Computed values

Task: estimate the r2SCAN, an upper bound result for LiSbSiO5 (Cc).
Answer: polar well depth 0.6 meV per atom and ferroelectric switching barrier 0.6 meV per atom

Q: What does DFT-PBEsol give for monoclinic K2PbSnO3 (P2_1, No. 4)?
A: The polar well depth is 13.8 meV per atom and the ferroelectric switching barrier is 13.8 meV per atom.

Q: What does r2SCAN+rVV10 give for rhombohedral GaO(OH) (R3m, No. 160)?
A: The polar well depth is 12.0 meV per atom and the ferroelectric switching barrier is 12.0 meV per atom.

Q: What does DFT-r2SCAN give for tetragonal HoBi2O4I (P4/mmm, No. 123)?
A: The polar well depth is 0.0 meV per atom and the ferroelectric switching barrier is 0.0 meV per atom.

Q: What does vdW-DF3-opt2 give for rhombohedral Pb3GeBr8 (R-3m, No. 166)?
A: The polar well depth is 0.0 meV per atom and the ferroelectric switching barrier is 0.0 meV per atom.

Task: estimate the r2SCAN+rVV10, an upper bound result for triclinic LaAs2 (P1, No. 1).
Answer: polar well depth 59.5 meV per atom and ferroelectric switching barrier 59.5 meV per atom

Task: estimate the r2SCAN, an upper bound result for monoclinic Ge3F8 (C2/m, No. 12).
Answer: polar well depth 0.0 meV per atom and ferroelectric switching barrier 0.0 meV per atom

Q: What does r2SCAN, an upper bound give for LiCdGaF6 (P-31c)?
A: The polar well depth is 0.0 meV per atom and the ferroelectric switching barrier is 0.0 meV per atom.

Task: estimate the r2SCAN+rVV10 result for KOH·H2O (Cm).
Answer: polar well depth 84.6 meV per atom and ferroelectric switching barrier 84.6 meV per atom

Q: What does optB86b-vdW give for orthorhombic K2NbOBr5 (Imm2, No. 44)?
A: The polar well depth is 12.5 meV per atom and the ferroelectric switching barrier is 12.5 meV per atom.

Q: What does r2SCAN+rVV10 give for orthorhombic TaO2(OH) (Ima2, No. 46)?
A: The polar well depth is 12.5 meV per atom and the ferroelectric switching barrier is 12.5 meV per atom.

Task: estimate the r2SCAN, an upper bound result for Na2CdZnF6 (R3).
Answer: polar well depth 8.8 meV per atom and ferroelectric switching barrier 16.8 meV per atom

Q: What does r2SCAN+rVV10, an upper bound give for monoclinic TlSbSe2 (P2_1/m, No. 11)?
A: The polar well depth is 0.0 meV per atom and the ferroelectric switching barrier is 0.0 meV per atom.

Q: What does r2SCAN+rVV10, an upper bound give for triclinic NaLi2NbSe4 (P-1, No. 2)?
A: The polar well depth is 0.0 meV per atom and the ferroelectric switching barrier is 0.0 meV per atom.